Computed values

- β-Si3N4 (P63/m), Nb on Si's site, net spin 1 μB at charge 0 and 2 μB at charge -1: HSE06 mass-weighted structural difference ΔQ = (Σ mi ΔR_i²)^½ between charge states 0 and -1 1.94 amu^½ Å, ΔR_max between charge states 0 and -1 0.16 angstrom
- alpha-Al2O3 (R-3c), Se on O's site, net spin 1 μB at charge +5 and 0 μB at charge +4: HSE06 (remark: it has rearranged away from the named sites; an unsure charge correction) mass-weighted structural difference ΔQ = (Σ mi ΔR_i²)^½ between charge states +5 and +4 2.49 amu^½ Å, ΔR_max between charge states +5 and +4 0.23 angstrom
- diamond cubic silicon, nitrogen–vacancy pair (N_Si–V_Si), spin-polarized, total moment 0 μB at charge state +1 and 1 μB at charge state 0: DD-r²SCAN mass-weighted structural difference ΔQ = (Σ mi ΔR_i²)^½ between charge states +1 and 0 3.53 amu^½ Å, ΔR_max between charge states +1 and 0 0.34 angstrom
- H interstitial near the amorphous Al2O3/amorphous InGaZn4O7 interface, on the a-InGaZn4O7 side, 3.9 Å from interface 2, bonds: 1 O at charge +1, 1 In and 1 Zn at charge -1: HSE06 (remark: one site in one model; one charge is only metastable; the glass itself may hold the carrier; includes a wider rearrangement of the stack; its depth differs with its charge; this method missed its lab check; includes rebonding) mass-weighted atomic displacement on charge capture or emission, ΔQ (+1/-1) 18.4 amu^½ Å
- α-quartz silica, hafnium-hydrogen pair (Hf_Si–H_i), μ_tot(q = 0) = 1 μB, μ_tot(q = -1) = 0 μB, q = -1 in a metastable atomic configuration: HSE06 (remark: one charge is never the lowest (negative U)) mass-weighted structural difference ΔQ = (Σ mi ΔR_i²)^½ between charge states 0 and -1 6.30 amu^½ Å, ΔR_max between charge states 0 and -1 0.86 angstrom
- zinc-blende SiGe (F-43m), Fe on Si's site, an ordered alloy, net spin 5 μB at charge -1 and 4 μB at charge -2: r²SCAN (remark: one charge would lose its carrier to a band) mass-weighted structural difference ΔQ = (Σ mi ΔR_i²)^½ between charge states -1 and -2 0.88 amu^½ Å, ΔR_max between charge states -1 and -2 0.04 angstrom
- 4H-silicon carbide, magnesium-vacancy pair (Mg_Si–V_C), on a hexagonal C lattice site and a quasi-cubic Si lattice site, total spin moment 0 μB in the 0 charge state and 1 μB in the -1 charge state: DD-r²SCAN mass-weighted structural difference ΔQ = (Σ mi ΔR_i²)^½ between charge states 0 and -1 1.38 amu^½ Å, ΔR_max between charge states 0 and -1 0.14 angstrom
- monoclinic HfO2 (P21/c), interstitial F next to interstitial H, net spin 1 μB at charge +1 and 0 μB at charge 0: r²SCAN mass-weighted structural difference ΔQ = (Σ mi ΔR_i²)^½ between charge states +1 and 0 3.27 amu^½ Å, ΔR_max between charge states +1 and 0 0.27 angstrom
- zinc-blende GaAs (F-43m), Cr on Ga's site, net spin 3 μB at charge 0 and 4 μB at charge -1: HISS mass-weighted structural difference ΔQ = (Σ mi ΔR_i²)^½ between charge states 0 and -1 2.52 amu^½ Å, ΔR_max between charge states 0 and -1 0.12 angstrom
- interstitial H near the orthorhombic Hf0.5Zr0.5O2(100)/amorphous SiO2 interface, on the a-SiO2 side, 2.7 Å from interface 2, bonds: 1 O at charge +1, 1 Si and 1 Zr at charge -1: HSE06 (remark: one site in one model; its depth differs with its charge; this method missed its lab check; includes rebonding) mass-weighted atomic displacement on charge capture or emission, ΔQ (+1/-1) 10.1 amu^½ Å
- O vacancy near the amorphous SiO2/amorphous InGaZnO4 interface (model 2), 2-coordinated site (all Si) in amorphous SiO2, 4.4 Å away from interface 1: HSE06 (remark: one site in one model; a nearby site is lower; a lower state of another sort isn't counted; not converged with the cell's size; this method missed its lab check; includes rebonding) mass-weighted atomic displacement on charge capture or emission, ΔQ (+2/0) 12.9 amu^½ Å
- BN (F-43m), O on N's site, net spin 0 μB at charge +1 and 1 μB at charge 0: HISS (remark: one charge is never the lowest (negative U)) mass-weighted structural difference ΔQ = (Σ mi ΔR_i²)^½ between charge states +1 and 0 1.61 amu^½ Å, ΔR_max between charge states +1 and 0 0.35 angstrom
- interstitial H near the interfaces of the Hf0.5Zr0.5O2/SiO2/Si(001) structure, 1.4 Å into the amorphous Hf0.5Zr0.5O2 from interface 3, the second interface of SiO2 with Hf0.5Zr0.5O2, bonded to 1 O at charge +1, bonded to 1 Hf + 1 Zr at charge -1: HSE06 (remark: one site in one model; not converged with the cell's size; this method missed its lab check; includes rebonding) mass-weighted atomic displacement on charge capture or emission, ΔQ (+1/-1) 17.5 amu^½ Å
- diamond-cubic Ge (Fd-3m), Mn on Ge's site, net spin 3 μB at charge 0 and 4 μB at charge -1: r²SCAN (remark: may be a broken-symmetry spin state; depends on the cell's size) mass-weighted structural difference ΔQ = (Σ mi ΔR_i²)^½ between charge states 0 and -1 1.70 amu^½ Å, ΔR_max between charge states 0 and -1 0.06 angstrom
- monoclinic ZrO2 (P21/c), S on O's site, on the O site with 3 Zr neighbours at a mean 2.09 Å, net spin 0 μB at charge 0 and 1 μB at charge -1: HSE06 mass-weighted structural difference ΔQ = (Σ mi ΔR_i²)^½ between charge states 0 and -1 1.68 amu^½ Å, ΔR_max between charge states 0 and -1 0.17 angstrom
- HfZrO4 (Pc), vacancy of Zr, net spin 1 μB at charge -3 and 0 μB at charge -4, in a metastable form at charge -4: HSE06 (remark: one charge is never the lowest (negative U)) mass-weighted structural difference ΔQ = (Σ mi ΔR_i²)^½ between charge states -3 and -4 3.35 amu^½ Å, ΔR_max between charge states -3 and -4 0.27 angstrom
- zinc-blende GaP (F-43m), Ru on Ga's site, net spin 2 μB at charge -1 and 3 μB at charge -2: DD-r²SCAN (remark: the spin is unsure) mass-weighted structural difference ΔQ = (Σ mi ΔR_i²)^½ between charge states -1 and -2 1.86 amu^½ Å, ΔR_max between charge states -1 and -2 0.11 angstrom
- missing O atom near the interface of an Al2O3 film on Al0.25Ga0.75N(0001), Al0.25Ga0.75N(0001)/a-Al2O3, Ga face, interface 1, 3.6 Å into a-Al2O3, site coordinated by 3 Al: HSE06 (remark: one site in one model; includes a wider rearrangement of the stack; not converged with the cell's size; a lower structure may be missing; this method missed its lab check; includes rebonding) mass-weighted atomic displacement on charge capture or emission, ΔQ (+2/0) 12.4 amu^½ Å
- V_N near the Si3N4/GaN interface on the polar faces of GaN, GaN(0001)/a-Si3N4, Ga face, interface 1, 3.7 Å into a-Si3N4, site coordinated by 3 Si: HSE06 (remark: one site in one model; the defect moves or rebonds away from this site; includes a wider rearrangement of the stack; this method missed its lab check; includes rebonding) mass-weighted atomic displacement on charge capture or emission, ΔQ (+1/-1) 14.5 amu^½ Å
- H interstitial near the SiO2–Si(110) interface, amorphous SiO2 layer, 5.2 Å away from interface 2, bonded to 1 oxygen when the charge is +1 and to 1 silicon when it is -1: HSE06 (remark: one site in one model; one charge is only metastable; a lower state of another sort isn't counted; its depth differs with its charge; this method missed its lab check; includes rebonding) mass-weighted atomic displacement on charge capture or emission, ΔQ (+1/0) 4.4 amu^½ Å
- wurtzite gallium nitride, scandium-vacancy pair (Sc_Ga–V_Ga), spin-polarized, total moment 3 μB at charge state 0 and 2 μB at charge state -1: DD-r²SCAN (remark: the spin is unsure) mass-weighted structural difference ΔQ = (Σ mi ΔR_i²)^½ between charge states 0 and -1 1.95 amu^½ Å, ΔR_max between charge states 0 and -1 0.13 angstrom
- wurtzite zinc oxide (P63mc, hexagonal), vacancy-hydrogen pair (V_O–H_i), μ_tot(q = +3) = 0 μB, μ_tot(q = +2) = 1 μB, q = +2 in a metastable atomic configuration: HSE06 (remark: one charge is never the lowest (negative U); the pair isn't bound at some charges) mass-weighted structural difference ΔQ = (Σ mi ΔR_i²)^½ between charge states +3 and +2 5.96 amu^½ Å, ΔR_max between charge states +3 and +2 0.42 angstrom
- monoclinic IGZO (InGaZnO4) (P2/m, monoclinic), rhenium-for-gallium substitution (Re_Ga), cation-ordered structure, total magnetic moment 2 μB for q = +2 and 3 μB for q = +1: HSE06 mass-weighted structural difference ΔQ = (Σ mi ΔR_i²)^½ between charge states +2 and +1 3.83 amu^½ Å, ΔR_max between charge states +2 and +1 0.21 angstrom
- 2H-aluminum nitride, interstitial carbon (C_i), μ_tot(q = +2) = 0 μB, μ_tot(q = +1) = 1 μB, q = +2 in a metastable atomic configuration: r²SCAN mass-weighted structural difference ΔQ = (Σ mi ΔR_i²)^½ between charge states +2 and +1 3.55 amu^½ Å, ΔR_max between charge states +2 and +1 0.57 angstrom
- H interstitial near the amorphous HfO2/amorphous InGaZnO4 interface, on the a-InGaZnO4 side, 1.0 Å from interface 2, bonds: 1 O at charge +1, 1 Hf and 1 In at charge -1: HSE06 (remark: one site in one model; one charge is only metastable; includes a wider rearrangement of the stack; this method missed its lab check; includes rebonding) mass-weighted atomic displacement on charge capture or emission, ΔQ (+1/-1) 13.3 amu^½ Å
- β-Ga2O3 (C2/m), As on O's site, on the O site with 3 Ga neighbours at a mean 1.91 Å, net spin 0 μB at charge +3 and 1 μB at charge +2, in a metastable form at charge +3: DD-r²SCAN (remark: it has rearranged away from the named sites; one charge is never the lowest (negative U)) mass-weighted structural difference ΔQ = (Σ mi ΔR_i²)^½ between charge states +3 and +2 5.51 amu^½ Å, ΔR_max between charge states +3 and +2 0.47 angstrom
- O dangling bond with two Hf back bonds close to the interface of amorphous HfO2 on monolayer WS2, depth in a-HfO2 = 1.2 Å, relative to interface 1: HSE06+D3(BJ) (remark: one site in one model; a metastable level; the glass itself may hold the carrier; this method missed its lab check; includes rebonding) mass-weighted atomic displacement on charge capture or emission, ΔQ (+1/0) 11.2 amu^½ Å
- O interstitial near the amorphous Al2O3/amorphous InGaZnO4 interface, 2.3 Å into the amorphous Al2O3 from interface 1, bonded to 1 Al + 1 In + 1 O at charge +1, bonded to 2 Al + 1 In at charge -2: HSE06 (remark: one site in one model; includes a wider rearrangement of the stack; not converged with the cell's size; this method missed its lab check; includes rebonding) mass-weighted atomic displacement on charge capture or emission, ΔQ (0/-2) 12.1 amu^½ Å